{"formula": "the reaction Ru(CH2CHCHCH2)(PhEt)* → Ru(CH2CHCHCH)(PhEt)* + H* on Ru(0001) precovered with 7.5 O per nm²", "case": "1.59 nm² cell, PhEt: ethylbenzene", "xc": "harmonic transition-state theory on RPBE//rev-vdW-DF2", "remark": "the barrier may be far too high, as the path may not begin at the reactant's lowest pose; may be too fast, as any rise to the separated fragments isn't counted", "log10 of the reaction probability per collision from the gas (300 °C, if the layer doesn't block it)": -20.2}